First-principles data

With r2SCAN+rVV10, we obtain for the (111̄) face of monoclinic ScSbO₄ (P2₁/c, #14) (atoms: as cut) an E_vac − E_VBM (semilocal DFT) of 8.12 eV and a semilocal EA of 5.10 eV.

With r2SCAN+rVV10, we obtain for zinc blende FeC an elastic shear modulus of 77 GPa and a Young's modulus E of 211 GPa.

Calculations on WB6O12 (R-3) with r2SCAN meta-GGA yield an elastic shear modulus of 24 GPa and a Young's modulus E of 48 GPa.

With DD-RSH-CAM with spin-orbit coupling, we obtain for orthorhombic BeThN₂ (Pnma, #62) a calculated band gap Eg of 2.48 eV.